Q: What does HSE06 on r²SCAN geometries give for BP (F-43m) with Ge on 3.12% of the P sites (1.3×10²¹ cm⁻³) (periodic array of neutral dopants, at the undoped r2SCAN lattice, no spin-orbit coupling) (remark: this method missed its lab check)?
A: The optical effective mass (undoped host with as many holes in rigid bands) is 0.414 m_e and the unscreened plasma energy (undoped host with as many holes in rigid bands) is 2.11 eV.

Task: estimate the LAK on r²SCAN geometries result for Si3Ge (space group P-4m2) with substitutional P occupying 0.521% of the Si sublattice (1.9×10²⁰ atoms/cm³) (ordered alloy, periodic neutral doping, site next to 4 Si atoms, host r2SCAN lattice (no dopant-induced strain), site symmetry -42m, without spin-orbit coupling) (remark: the same calculation in HSE06 missed its lab check; another form is close in energy, and other methods may prefer it; the sampled k-points may miss some valleys).
Answer: optical effective mass (undoped host with as many electrons in jellium) 0.444 m_e and unscreened plasma energy (undoped host with as many electrons in jellium) 0.765 eV